Simulation summary

Compound & Symmetry & measured & Method & Calculated smallest direct gap [eV] \\
\hline
guanajuatite (Bi$_{2}$Se$_{3}$) & - & Bi2Se3 (tetradymite, R-3m): band gap = 0.27 eV (298 K) & PBE0-1/3 & 2.636 \\
Sn$_{3}$PtSSe$_{7}$ & Cm & - & rev-vdW-DF2 & 0.449 \\